First-principles data

the reaction CH3OH* + O* → CH3O* + OH* on Mo(110) precovered with 6.2 O per nm² (1.12 nm² cell) was studied in rev-vdW-DF2, where its length of the breaking O-H bond in the transition state equals 1.18 Å, its r(H···O) of the newly forming bond in the transition structure equals 1.22 Å, its ν‡ (magnitude of the imaginary frequency, fixed slab) equals 725 cm⁻¹, its net Bader charge on the adsorbate in the activated complex equals -1.06 e and its zero-point energy correction to the forward activation energy equals -0.14 eV.
CH2OH* → HCHO* + H* on Ir(100) was studied in rev-vdW-DF2, where its length of the breaking O-H bond in the transition state equals 1.39 Å, its ν‡ (magnitude of the imaginary frequency, fixed slab) equals 1155 cm⁻¹, its net Bader charge on the adsorbate in the activated complex equals -0.20 e and its zero-point energy correction to the forward activation energy equals -0.20 eV.